HSE03 predicts that neutral oxygen in an interstitial position (O_i) in Sr2PdAg intermetallic (P2_1/m) (supercell of 32 atoms) has an electronic density of states near the Fermi level (within about 0.4 eV) of 0.390 states/eV per atom. HISS predicts that the (100) face of indium tungsten oxide In2W3O12 (Pbcn) (slab thickness = 13.5 Å) has a computed band gap Eg of 6.46 eV.